First-principles data

* (2×2)-O/Ru(0001) (0.25 ML, hcp hollow), surface Ru atom (bonded to O and 9 Ru, and to F of the adsorbate; 1.2 Å below the adsorbate-free surface's top heavy atom; one of 3 alike) beside reacted SF4 (split into F3S (on Ru) and F (on Ru)), adsorption density 0.99 nm⁻²: RPBE ΔSCF on r2SCAN+rVV10 geometries (remark: its lab check passed, but had no case like this; other products may be lower) Ru 3d5/2 XPS peak position on a Fermi-referenced binding-energy scale calibrated with one measured line 280.20 eV, Ru 3d5/2 BE shift from the substrate signal 0.20 eV